First-principles data

According to DFT-r2SCAN, Al5BN6 [P-62m] (remark: doubtful: it includes the strain energy of another functional's geometry) has an energy of mixing ΔE_mix (reference states: BN and AlN, both in space group P-6m2) of 131.9 meV/atom.